Calculated properties

We ran HSE on a neutral missing O atom in Ac2MnO2Se2 (P-1) (28-atom cell) and found that its maximum host-atom displacement is 0.103 Å.
When a neutral Li interstitial in Y3CuSiSe7 (P63) (24-atom cell) is calculated with r²SCAN, the maximum host-atom displacement is 0.258 Å.